{"compound": "Ni(acac)2 adsorbed on Al-terminated Ni2Al3(10-11)", "system": "acac: acetylacetonate", "method": "detailed balance with unit sticking on optB88-vdW//rev-vdW-DF2", "remark": "the same calculation in rev-vdW-DF2 missed its lab check on binding energies", "log10(kd/s⁻¹) for desorption at 200 °C": -42.2, "log10(kd/s⁻¹) for desorption at 300 °C": -31.5, "log10(kd/s⁻¹) for desorption at 400 °C": -24.0}
{"compound": "ZrF4 on aluminum-terminated D0₂₃-structured ZrAl3(110)", "method": "detailed balance with unit sticking on optB88-vdW//rev-vdW-DF2", "remark": "the same calculation in rev-vdW-DF2 missed its lab check on binding energies", "log10(kd/s⁻¹) for desorption at 200 °C": -5.7, "log10(kd/s⁻¹) for desorption at 300 °C": -1.7, "log10(kd/s⁻¹) for desorption at 400 °C": 1.1}
{"compound": "Al(CH3)F2 on the (111) surface of platinum", "method": "detailed balance with unit sticking on r²SCAN+rVV10//rev-vdW-DF2", "remark": "the same calculation in rev-vdW-DF2 missed its lab check on binding energies; a bond is so stretched that an adsorbate may be little more than its pieces", "log10(kd/s⁻¹) for desorption at 200 °C": -5.5, "log10(kd/s⁻¹) for desorption at 300 °C": -1.6, "log10(kd/s⁻¹) for desorption at 400 °C": 1.1}